DFT results

Compound, Symmetry, System, Functional, Remark, Result
KCuH2, C2/m, "neutral Cu vacancy, 32-atom cell", r2SCAN+D3(BJ)-ATM, -, calculated energy of the lowest unoccupied state relative to the highest occupied state 0.000 eV
hexagonal TiIrGe, "P-6m2, No. 187", -, GGA-PBEsol, -, elastic stiffness constant C13 80.89 GPa; elastic stiffness constant C33 363.9 GPa; elastic stiffness constant C44 63.05 GPa; VRH Poisson's ratio 0.324; isotropic aggregate VP 5.258 km/s; transverse elastic wave velocity in the polycrystal 2.681 km/s
PtAu8Ag6, R-3, "(10-11) surface, 11.7 Å film", r²SCAN, -, γ_surf 1.0 J/m²
orthorhombic ScTiGe4 (010) surface, "Amm2, No. 38", 3.7 Å film, HSE06, -, electronic DOS in a window of about ±0.2 eV centered on the Fermi energy 0.313 states/eV per atom
monoclinic Ba3V4O13, "C2/c, No. 15", "Br_{O} (site 1 of 7), 1 in 26", GGA-PBEsol, -, substitution energy 4.0 eV
orthorhombic Mg2YAg, "Cmcm, No. 63", "Ag_{Mg} (q = 0), 32-atom cell", r2SCAN+SOC, -, electronic DOS in a window of about ±0.4 eV centered on the Fermi energy 0.585 states/eV per atom
hexagonal Mn2AsSb (11-20) surface, "P-6m2, No. 187", 3.7 Å film, HISS, doubtful, spin polarisation in the vicinity of the Fermi level 100 %
monoclinic Ge8S3Te5, "Pm, No. 6", "Ge_{Te} (q = 0) (site 1 of 5), 32-atom cell", GGA-PBEsol, -, average displacement of first-nearest-neighbor atoms away from the defect site -0.096 angstrom; maximum displacement of a host atom from its unrelaxed position 0.410 angstrom